{"compound": "lithium tantalate", "space_group": "R3c, rhombohedral", "system": "LiNbO3-type structure, in tension along [10-11], other stresses relaxed", "method": "r²SCAN", "remark": "not checked against measurements; approximate; only a few wavevectors were tested", "nominal tensile strain at the onset of instability [%]": 9.9}